DFT results

compound, symmetry, theory, result
SrGa2Ge2O8, P21/c, HSE06, theoretical band gap 5.16 eV
Fe3Pt4Al, Pmmm, r²SCAN, largest atomic moment 3.29 μB; magnetisation 1.11 T; size of the spin polarisation at Fermi level 57 %; lead of parallel spins over the best other order 21 meV per magnetic atom
Ag₃₂Zr₈TeSe₃₁, Cm, HSEsol, volume 25.4 Å³/atom
CaZn2As2, P-3m1, RPBE, adsorption energy of H by RPBE 1.03 eV